DFT results

rhombohedral gallium oxide (Ga2O3) (space group R-3, #148) by r²SCAN → number of electrons in occupied 4s states per Ga atom 0.5, barycentre of the filled part of the Ga 4s band referenced to the valence band edge E_v -5.35 eV, number of electrons in occupied 4p states per Ga atom 0.7, barycentre of the filled part of the Ga 4p band referenced to the valence band edge E_v -3.26 eV, number of electrons in occupied 2p states per O atom 4.9, barycentre of the filled part of the O 2p band referenced to the valence band edge E_v -2.15 eV
BaGa2Al4 (space group Cmmm) by r²SCAN → number of electrons in occupied 5p states per Ba atom 5.9, barium 5p band centre (filled states only, Fermi level at zero) -13.84 eV, number of electrons in occupied 4s states per Ga atom 1.2, gallium 4s band centre (filled states only, Fermi level at zero) -6.21 eV, number of electrons in occupied 4p states per Ga atom 2.5, gallium 4p band centre (filled states only, Fermi level at zero) -3.06 eV